Simulation summary

Compound  Space group  Case  experiment  Functional  Remark  Result
Sr₃GeN₃  R3̄  -  -  HISS  -  computed energy separation between the highest filled and lowest empty states 1.064 eV
Ca₄SeTe₃  Cmmm  As_Se center, 1-in-4 replacement  -  HSE06 hybrid DFT  -  substitutional energy 3.09 eV
YB2C2  I4/mcm  (101) surface, 12.7 Å film  -  HSE06 hybrid DFT  doubtful: it includes the strain energy of another functional's geometry  surface energy 1.77 J m-2
ZnIn4Ga5  P1  -  -  DFT (PBEsol)  -  lattice parameter a 5.707 Å; unit cell dimension b 6.551 Å; c-axis lattice parameter 6.745 Å
(111)-oriented Rb₂NbCl₆ surface  Fm3̄m  slab thickness = 17.2 Å  -  DFT (PBEsol)  -  computed energy gap 0.00 eV
edgarite (Nb₃FeS₆)  -  -  ordered moment 3.8 μB (for Fe, 4.2 K)  HSE06 hybrid DFT  -  maximum local spin moment 1.739 Bohr magnetons
silver tetracyanoborate (AgBC₄N₄)  P4̄3m  -  -  DFT (PBEsol)  -  shear modulus (VRH average) 4.31 GPa; Hill-averaged Young's modulus 12.51 GPa; C11 45.68 GPa; C12 40.87 GPa; C44 6.37 GPa; Poisson's ratio (Voigt–Reuss–Hill average) 0.451
MgCdZnSe₃  P6₃mc  -  -  r2SCAN meta-GGA  -  computed largest gap near EF 1.635 eV; computed energy separation between the highest filled and lowest empty states 1.635 eV
InGa₃P₃As  R3m  Si_As center, 1-in-4 replacement  -  MN15  doubtful  computed largest gap near EF 0.631 eV; net μ_spin per cell 0.000 Bohr magnetons; maximum local spin moment 0.000 Bohr magnetons
orthorhombic CaGe₂O₅  -  Au_Ge center (6-fold site), 1-in-8 replacement  -  HSE06 hybrid DFT  -  lattice parameter a 7.396 Å; unit cell dimension b 8.302 Å; c-axis lattice parameter 5.820 Å; mean dopant-site bond length (CN = 6) 2.059 Å; per-atom volume change ΔV/V0 2.855 %
Y₃Ir₇B₂  C2/m  neutral V_B center, 36-atom cell, chemical potentials of the pure elements  -  r2SCAN meta-GGA  -  E_form 1.60 eV
IrCoPbO₆  P3̄1m  -  -  r2SCAN meta-GGA  -  computed energy gap 0.00 eV
Pt₃Ag₂  -  (0001)-oriented film, thickness t ≈ 12 Å  -  HSE06 hybrid DFT  -  computed energy gap 0.00 eV
Sr₃CaCd₄P₆  Cm  -  -  PET-OMAD-S (machine-learned potential)  -  incompressibility 55 GPa
TaNbVN₃  P3m1  -  -  DFT (PBEsol)  -  electronic density of states near the Fermi level (within about 0.4 eV) 0.180 states/eV per atom; shear modulus (VRH average) 241.0 GPa; Hill-averaged Young's modulus 586.6 GPa; C11 624.9 GPa; C12 208.8 GPa; C13 152.0 GPa
(101̄0)-oriented wurtzite cadmium telluride surface  -  slab thickness = 4.0 Å  CdTe (F-43m): ionisation energy 5.72 eV  PBE0@PBE  -  ionization potential 6.19 eV
(101̄1)-oriented Ca₄Ga₂Al surface  R3̄m  slab thickness = 13.1 Å  -  DFT (PBEsol)  -  electronic density of states near the Fermi level (within about 0.2 eV) 0.897 states/eV per atom
HfVO₄  P2₁/c  -  -  HSE06 hybrid DFT  -  computed energy gap 2.60 eV
VPd2Zn  P4/mmm  (110) surface, 5.8 Å film  -  r2SCAN meta-GGA  -  electronic density of states near the Fermi level (within about 0.2 eV) 0.846 states/eV per atom
double perovskite La₂FeCoO₆  R3̄  -  -  PBEsol+SOC  -  net magnetization 0.50 μB per atom
Pt₂Ag₃  P4₂/m  -  -  SevenNet-0 (machine-learned potential)  -  shear modulus (VRH average) 25.67 GPa; Hill-averaged Young's modulus 72.13 GPa; C11 155.1 GPa; C12 112.5 GPa; C13 116.9 GPa; C33 137.1 GPa
alpha-potassium octahydrotriborate  -  C_B center (4-fold site), 1-in-12 replacement  -  HSE06 hybrid DFT  -  computed largest gap near EF 2.842 eV; computed energy separation between the highest filled and lowest empty states 2.842 eV; net μ_spin per cell 1 Bohr magnetons; maximum local spin moment 0.257 Bohr magnetons
ScAu  Pm-3m  (110) surface, 14.2 Å film  -  r2SCAN meta-GGA  -  WF 3.71 eV
TaNi₅  F4̄3m  neutral Ni_Ta center, Ni-rich limit, 24-atom supercell  -  DFT (PBEsol)  -  E_form 1.84 eV